Calculated properties

[PBEsol] HgIrO₄ in P2/m: lowest zone-center optical phonon frequency (negative if imaginary) = 46.17 cm-1
[r2SCAN] Cd₂SrAs₂ in P3̄m1, +1.6% axial strain along [0001] at fixed cross-section: lowest zone-center optical phonon frequency (negative if imaginary) = 59.94 cm-1
[MACE-MPA-0 (machine-learned potential)] Zn₆Pd₂Pt in C2/m: lowest zone-center optical phonon frequency (negative if imaginary) = 64.42 cm-1
[PET-OMat-S (machine-learned potential)] CdBaO₂ in P4/nmm: lowest zone-center optical phonon frequency (negative if imaginary) = -57.11 cm-1
[PET-OMat-S (machine-learned potential)] In₃As₂Sb in P3̄m1: lowest zone-center optical phonon frequency (negative if imaginary) = 31.57 cm-1
[PET-OMAD-S (machine-learned potential)] MgCu2HfSe4 in I-4: lowest zone-center optical phonon frequency (negative if imaginary) = 50.98 cm-1
[r2SCAN] MgGaScO₄ in R3m: lowest zone-center optical phonon frequency (negative if imaginary) = 119.6 cm-1
[PET-OMAD-S (machine-learned potential)] Zr₆Sc₂AsP₃ in Amm2: lowest zone-center optical phonon frequency (negative if imaginary) = 66.00 cm-1
[PET-OMAD-S (machine-learned potential)] MgBe3Se4 in P-43m: lowest zone-center optical phonon frequency (negative if imaginary) = 105.9 cm-1
[PBEsol] Cd₂Mg₂CsAs₃ in Pmmm: lowest zone-center optical phonon frequency (negative if imaginary) = 39.51 cm-1
[PET-OMat-S (machine-learned potential)] Cu5RuAl6 in Cmmm: lowest zone-center optical phonon frequency (negative if imaginary) = 41.84 cm-1
[rVV10] AuNCO in Cmcm: lowest zone-center optical phonon frequency (negative if imaginary) = 25.08 cm-1
[SevenNet-l3i5 (machine-learned potential)] Fe₆TaTi₅ in Immm: lowest zone-center optical phonon frequency (negative if imaginary) = 97.71 cm-1
[SevenNet-l3i5 (machine-learned potential)] Ba7Bi3S2 in I4/mmm: lowest zone-center optical phonon frequency (negative if imaginary) = 20.19 cm-1
[PET-OMat-S (machine-learned potential)] Pb₂Au₂CaSr in P3̄m1: lowest zone-center optical phonon frequency (negative if imaginary) = 27.46 cm-1
[PET-OMAD-S+D3(BJ) (machine-learned potential)] Mg₂BeTe₃ in Cmc2₁: lowest zone-center optical phonon frequency (negative if imaginary) = 40.89 cm-1